Computed values

Compound, Symmetry, Method, Remark, Energy of mixing from CaZrN2 and SrZrN2 in the Imma structure [meV/atom]
Sr3CaZr4N8, C2/m, PBEsol, doubtful: the cell and its end members may not have kept one structure, 32.98